At the ωB97X-D3(BJ) level, the transition state of the gas-phase reaction Al(CH3)3 + Si(OH)3(Si(OH)3) → Al(Si(OH)3)(CH3)2 + Si(OH)3(CH3) (singlet path, step 1 of 2; second reactant: a molecular model of an oxygen vacancy, which is an Si-Si bond; surface modeled: silica) (remark: another of the model's groups binds in the highest saddle, which may lie too low) shows a Si–C separation for the bond created by the reaction of 2.44 angstrom and a Si-C Mayer bond order (bond formed by the reaction) of 0.37.
According to ωB97X-D3(BJ), the initial complex of SiH(CH3)3 with AlH3 on the gas-phase ligand-exchange pathway to SiH2(CH3)2 + AlH2(CH3) (singlet state) has a Si–C distance (bond broken in the reaction) of 1.86 angstrom, a Mayer bond order of the Si–C bond broken in the reaction of 1.15, an Al–H distance (bond broken in the reaction) of 1.60 angstrom, a Mayer bond order of the Al–H bond broken in the reaction of 0.93, a Si–H separation for the bond created by the reaction of 3.14 angstrom and a Si-H Mayer bond order (bond formed by the reaction) of 0.02.
According to ωB97X-D3(BJ), gaseous Si(CH2SiMe3)Cl3⁻ (doublet, anion of: trichloro(trimethylsilylmethyl)silane) has a central atom–ligand distance d(Si–C) of 1.877 angstrom, a minimum Si–Cl distance between central atom and ligand of 2.122 angstrom, a longest Si(center)–Cl(ligand) distance of 2.293 angstrom, a smallest C-Si-Cl angle (at the central atom) of 95 degrees, a largest C-Si-Cl angle (at the central atom) of 105 degrees and a smallest Cl-Si-Cl angle (at the central atom) of 99 degrees.
At the ωB97X-D3(BJ) level, the transition state of the gas-phase silylation SiH(CH3)3 + SiH4 → CH3SiH(CH3)SiH3 + CH4 (singlet path) shows a r_Si–C (breaking bond) of 2.19 angstrom, a Si-C Mayer bond order (breaking bond) of 0.54, a r_H–Si (breaking bond) of 2.04 angstrom, a H-Si Mayer bond order (breaking bond) of 0.31, a forming Si–Si bond length of 2.78 angstrom and a Mayer bond order for the newly forming silicon–silicon bond of 0.41.
According to B3LYP-D4/C-PCM, the first transition state in the aqueous cleavage of the Si-C bond of Si(OSiH3)3-CH3 (a cluster model of a low-k organosilicate) by HF2⁻ (3 further explicit waters, etchant at 1 mol/L, associative path; at this point: Si-F forms) has a Si-C bond distance (bond to the leaving group) of 1.858 angstrom, a modulus of the imaginary frequency ωi of 100 cm-1, a length of the partially formed Si-F bond of 2.148 angstrom and an entering group–reaction centre–leaving group angle of 83 deg.
According to B3LYP-D4/C-PCM, the intermediate in the aqueous cleavage of the Si-C bond of Si(OH)F2-CH3 (a cluster model of a low-k organosilicate) by HF (3 further explicit waters, etchant at 1 mol/L, associative path; at this point: adduct) has a Si-C bond distance (bond to the leaving group) of 1.853 angstrom.
According to ωB97X-D3(BJ), gaseous SiMeI3 (name: triiodo(methyl)silane) has a distance between Si and C of 1.852 angstrom, a central atom–ligand distance d(Si–I) of 2.410 angstrom, an angle C-Si-I of 110 deg and a θ(I–Si–I) of 109 deg.
According to ωB97X-D3(BJ), the gas-phase ligand exchange Si(CH3)4 + Zn(C2H5)2 → Si(CH2CH3)(CH3)3 + Zn(C2H5)(CH3) has a length of the reacting Si–C bond in the first reactant of 1.88 angstrom, a Mayer bond order of the first reactant's reacting silicon–carbon bond of 1.12, a q(Si) (Hirshfeld, reactant 1) of 0.39 e, a length of the reacting Zn–C bond in the second reactant of 1.96 angstrom, a Mayer bond order in reactant 2 of the Zn–C bond involved in the reaction of 0.97 and a net atomic charge of Zn in the second reactant from Hirshfeld analysis of 0.48 e.